Simulation summary

W3Al4 (I4/mmm, #139) / DFT-HSE06 / theoretical band gap 0.00 eV
RuGe (P6/mmm), on the lattice of FeGe / WC / net magnetization 0.15 μB/atom
MgSiPBi (I212121) / BEEF-vdW (remark: without LO-TO splitting) / ω_max(Γ) 394 1/cm
BaAgGe3 (I4mm, #107) / MACE-MPA-0 (machine-learned potential) / elastic stiffness constant C44 25.68 GPa / ν_VRH 0.341 / longitudinal wave velocity of the polycrystalline aggregate 3.489 km/s / polycrystalline transverse sound velocity 1.713 km/s / Debye temperature Θ_D from the average sound velocity 199.0 K
Cu2GaBTeSe3 (P1, #1) / DFT-HSE06 / calculated density 5.724 g/cm³ / mean nearest-neighbour distance 2.237 angstrom / length of lattice vector a 5.553 angstrom / b lattice parameter 5.616 angstrom / cell parameter along the c axis 6.575 angstrom / mean shortest distance from Se to any other atom 2.084 angstrom
Mo3S2SeTe3 (Cm), at 6 GPa / r2SCAN+D3(BJ) / frequency of the lowest Γ-point optical mode (negative values denote imaginary frequencies) 85.58 1/cm
SrZrSi2O7 (C2, #5) / r2SCAN+D3(BJ) (remark: without LO-TO splitting) / ω_max(Γ) 986 1/cm
YScV2O8 (I-4m2, #119) / SCAN / theoretical band gap 3.11 eV